First-principles data

We ran PBE on SiCO$_4$ (P2$_1$, #4) (remark: doubtful) and found that its hole mass (harmonic mean over directions) is 2.673 m_e.
When ordered Mg$_{0.25}$Zn$_{0.75}$O (Cm, #8) ((001) biaxial strain, ε = +4.5%) is calculated with PBEsol, the hole mass (harmonic mean over directions) is 0.528 m_e.
When ordered Sn$_{0.25}$Si$_{0.75}$S$_2$ (C2, #5) (shear strain of +5.4% between the [010] and [001] directions) is calculated with PW91 (remark: doubtful), the hole mass (harmonic mean over directions) is 1.538 m_e.
We ran revTPSS on Ba$_3$HfTi$_2$O$_9$ (Cmmm, #65) (remark: doubtful) and found that its hole mass (harmonic mean over directions) is 1.223 m_e.
We ran PBEsol on ordered Ba$_{0.5}$Ca$_{0.5}$TiO$_3$ (P4/mmm, #123) ((001) biaxial strain, ε = -0.75%) (remark: doubtful) and found that its hole mass (harmonic mean over directions) is 1.129 m_e.
When ordered KCl$_{0.6}$Br$_{0.4}$ (R$\bar{3}$m, #166) (shear strain of +1.2% between the [0001] and [11$\bar{2}$0] directions) is calculated with WC, the hole mass (harmonic mean over directions) is 2.333 m_e.
We ran GFN1-xTB (tight binding) on WMo2S6 (Cm) (+1.5% biaxial strain in the (001) plane) and found that its hole mass (harmonic mean over directions) is 0.851 m_e, its energy relative to the unstrained cell is 4.877 meV/atom and its mean in-plane stress, positive in tension is 2.938 GPa.
We ran LDA on CdHgZnS$_3$ (Imm2, #44) (shear strain of +4.5% between the [001] and [100] directions) and found that its hole mass (harmonic mean over directions) is 0.192 m_e, its energy relative to the unstrained cell is 4.471 meV/atom and its shear stress is 1.425 GPa.
We ran PBEsol+U on TiSiO4 (P2) (remark: doubtful) and found that its hole mass (harmonic mean over directions) is 2.148 m_e.
We ran PBEsol on SrZnAsF (P4/nmm) (remark: doubtful) and found that its hole mass (harmonic mean over directions) is 0.338 m_e.
When α-NaOH (Cmcm, #63) (-1.5% [100] uniaxial strain, lateral dimensions fixed) is calculated with WC (remark: doubtful), the hole mass (harmonic mean over directions) is 2.190 m_e.
When LiInO$_2$ (I4$_1$/amd, #141) (pressurized to 20 GPa) is calculated with LDA (remark: doubtful), the hole mass (harmonic mean over directions) is 0.691 m_e.
We ran r²SCAN+rVV10 on ordered Ga$_{0.5}$Al$_{0.5}$Sb (Cm, #8) (-0.8% uniaxial strain parallel to [001]) and found that its hole mass (harmonic mean over directions) is 0.179 m_e.
When AlN (F-43m) (-2% biaxial strain in the (111) plane) is calculated with WC, the hole mass (harmonic mean over directions) is 0.665 m_e.
When GeSiN2O (Cc) (+1% biaxial strain in the (100) plane) is calculated with PBE (remark: doubtful), the hole mass (harmonic mean over directions) is 5.657 m_e.
We ran PBE on NaLaZr$_2$O$_6$ (I$\bar{4}$2m, #121) and found that its hole mass (harmonic mean over directions) is 1.279 m_e.
We ran WC on ordered Hf$_{0.25}$Ti$_{0.75}$O$_2$ (C2/m, #12) (+1.5% [001] uniaxial strain, lateral dimensions fixed) and found that its hole mass (harmonic mean over directions) is 3.219 m_e.
We ran PBE on ScInO$_3$ (Cm, #8) and found that its hole mass (harmonic mean over directions) is 3.286 m_e.
When ordered Sn$_{0.5}$Ge$_{0.5}$S$_{1.5}$Se$_{0.5}$ (P1, #1) is calculated with LDA (remark: doubtful), the hole mass (harmonic mean over directions) is 0.675 m_e.
We ran r2SCAN on cubic NaTaO$_3$ ((001) biaxial strain, ε = +1%) (remark: doubtful) and found that its hole mass (harmonic mean over directions) is 1.609 m_e.
When monoclinic HfO$_2$ (P2$_1$/c, #14) ((001) biaxial strain, ε = +1.2%) is calculated with r2SCAN (remark: doubtful), the hole mass (harmonic mean over directions) is 2.425 m_e and the energy relative to the unstrained cell is 4.391 meV/atom.
When GaBP2 (P-4m2) is calculated with PBE, the hole mass (harmonic mean over directions) is 0.261 m_e, the shear modulus (Hill average) is 79.75 GPa, the Young's modulus (Hill average) is 192.5 GPa, the elastic constant C11 is 223.4 GPa and the elastic constant C12 is 32.86 GPa.
We ran rev-vdW-DF2 on Lu4Ti3O12 (R-3) (at 4 GPa) and found that its hole mass (harmonic mean over directions) is 0.924 m_e.
When ScPS$_4$ (I$\bar{4}$, #82) is calculated with PBE, the hole mass (harmonic mean over directions) is 1.802 m_e, the elastic constant C11 is 22.77 GPa, the elastic constant C12 is 8.67 GPa, the elastic constant C13 is 8.24 GPa and the elastic constant C33 is 11.04 GPa.